{"compound": "Au2GaSb", "space_group": "I-42d", "method": "PBEsol", "electronic density of states near the Fermi level (within about 0.2 eV) [states/eV per atom]": 0.398}
{"compound": "SrAuBi2", "space_group": "P4/nmm", "method": "MACE-MPA-0 (machine-learned potential)", "remark": "without LO-TO splitting", "highest phonon wavenumber at q = 0 (without LO–TO splitting) [cm^-1]": 117}
{"compound": "IrPtSi", "space_group": "F-43m", "system": "(110) surface, 6.0 Å film", "method": "HSE06", "calculated band-gap energy [eV]": 0.0}
{"compound": "Cd2HgS2Te", "space_group": "I-4m2", "system": "(100)-oriented surface, 8.6 Å thick film", "method": "r²SCAN+D4", "valence band maximum below the vacuum level [eV]": 5.5}
{"compound": "La2ScPt2", "space_group": "P4/mbm", "system": "Co substituting for Pt, 1 in 12", "method": "r²SCAN", "a-axis length [Å]": 7.681, "cell length c [Å]": 4.186, "average of the 9 shortest interatomic distances from the doping site [Å]": 3.004, "per-atom volume change ΔV/V_0 [%]": -0.909}
{"compound": "Bi2Sb2S3Te3", "space_group": "Pm", "method": "LDA", "remark": "doubtful: the gap is so narrow that the bands may be inverted", "hole effective mass m_h* harmonically averaged over directions [mₑ]": 0.197}
{"compound": "YNp3H8", "space_group": "Pm-3m", "method": "LDA", "mean atomic volume [Å3/atom]": 11}
{"compound": "Mg2Pd3Zn4", "space_group": "C2/m", "system": "(010)-oriented surface, 5.9 Å thick film", "method": "optB88-vdW", "WF [eV]": 4.0}
{"compound": "Ta2Nb4As3P3", "space_group": "P1", "system": "Zr substituting for Nb (site 3 of 4), 1 in 16", "method": "r²SCAN+SOC", "electronic density of states near the Fermi level (within about 0.4 eV) [states/eV per atom]": 0.292}
{"compound": "HfCo2Ga", "space_group": "P63/mmc", "system": "neutral Ga interstitial, 32-site supercell, all Δμ = 0 relative to the elemental phases", "method": "PBEsol", "energy of formation [eV]": -0.6}
{"compound": "Y4N3", "space_group": "R-3m", "system": "(11-20)-oriented surface, 3.5 Å thick film", "method": "r²SCAN", "calculated band-gap energy [eV]": 0.0}
{"compound": "Ba3Hf2O7", "space_group": "I4/mmm", "system": "Lu substituting for Hf, 1 in 4", "method": "SCAN", "maximum site-projected spin moment [μ_B]": 0.204}
{"compound": "CoPtCu4", "space_group": "P-3m1", "system": "(10-10) surface, 4.5 Å film", "method": "PBEsol", "WF [eV]": 4.9}
{"compound": "Ag2ZnF5", "space_group": "Cmcm", "system": "(110)-oriented surface, 8.0 Å thick film", "method": "HISS", "calculated E_g^dir [eV]": 0.241}
{"compound": "MgMn2Rh3", "space_group": "P4/mmm", "system": "Cd incorporated on the Mg sublattice, site fraction 1/4", "method": "r²SCAN", "remark": "doubtful", "total magnetic moment per cell [μ_B]": 32.9}
{"compound": "BaTi4O6", "space_group": "P4/mmm", "system": "neutral Ti monovacancy (4-fold site), 33-site supercell, all Δμ = 0 relative to the elemental phases", "method": "SevenNet-0 (machine-learned potential)", "energy of formation [eV]": 2.5}
{"compound": "MgRu2Sn2", "space_group": "P4/mbm", "system": "neutral Mg antisite on the Ru site, 30-site supercell, all Δμ = 0 relative to the elemental phases", "method": "PET-OMAD-S (machine-learned potential)", "energy of formation [eV]": 0.8}
{"compound": "NbPtSi", "space_group": "Pnma", "system": "(001)-oriented surface, 11.0 Å thick film", "method": "r²SCAN", "electronic density of states near the Fermi level (within about 0.2 eV) [states/eV per atom]": 0.614}
{"compound": "Na2Li2SrP2", "space_group": "R-3m", "method": "rev-vdW-DF2", "remark": "doubtful: it includes the strain energy of another functional's geometry", "enthalpy of formation [eV per atom]": -0.7}
{"compound": "LuAuAl", "space_group": "P31m", "system": "neutral Al interstitial, 27-site supercell, all Δμ = 0 relative to the elemental phases", "method": "r²SCAN+SOC", "remark": "doubtful: it includes the strain energy of another functional's geometry", "energy of formation [eV]": 2.8}
{"compound": "TaNb5As3P3", "space_group": "Imm2", "system": "neutral Ta vacancy, 48-atom cell", "method": "r²SCAN", "electronic density of states near the Fermi level (within about 0.4 eV) [states/eV per atom]": 0.362}
{"compound": "perovskite zinc metagermanate", "space_group": "Pnma", "system": "Cu incorporated on the Ge sublattice, site fraction 1/8", "method": "r²SCAN", "ΔE_sub [eV]": 5.0}
{"compound": "Mg4As3", "space_group": "I-43d", "system": "neutral As vacancy, 56-atom cell, Mg-rich", "method": "PBEsol", "energy of formation [eV]": -1.2}
{"compound": "GaGe2Bi", "space_group": "I-42d", "system": "(110)-oriented surface, 10.6 Å thick film", "method": "WC", "remark": "doubtful: it includes the strain energy of another functional's geometry", "γ_surf [J m⁻²]": 0.7}
{"compound": "Ti4InSbN2", "space_group": "P-6m2", "method": "r²SCAN+D3(BJ)", "electronic density of states near the Fermi level (within about 0.4 eV) [states/eV per atom]": 0.571}
{"compound": "AgCu2GaS4", "space_group": "Pmn21", "system": "neutral Ag-on-Ga antisite, 32-atom cell, from the pure elements", "method": "r²SCAN", "energy of formation [eV]": 2.7}
{"compound": "InGa5P6", "space_group": "Pmm2", "method": "LDA", "calculated largest energy gap near the Fermi level [eV]": 1.261, "calculated energy of the lowest unoccupied state relative to the highest occupied state [eV]": 1.261}
{"compound": "tetragonal thallium monosulfide", "space_group": "I4/mcm", "system": "(101)-oriented surface, 7.7 Å thick film", "method": "SCAN", "valence band maximum below the vacuum level [eV]": 5.3}
{"compound": "SrPd2InSi", "space_group": "P4/nmm", "method": "r²SCAN+SOC", "mean atomic volume [Å3/atom]": 21}
{"compound": "WMo3CrC5", "space_group": "Amm2", "system": "Cu incorporated on the Cr sublattice, site fraction 1/5", "method": "vdW-DF-C09", "remark": "doubtful: it includes the strain energy of another functional's geometry", "ΔE_sub [eV]": 3.7}
{"compound": "TaNbW6", "space_group": "Imm2", "system": "(100) surface, 7.9 Å film", "method": "HSE12s", "WF [eV]": 4.1}
{"compound": "Ca2PtSi", "space_group": "R3m", "system": "Ir incorporated on the Pt sublattice, site fraction 1/7", "method": "r²SCAN", "electronic density of states near the Fermi level (within about 0.4 eV) [states/eV per atom]": 0.630}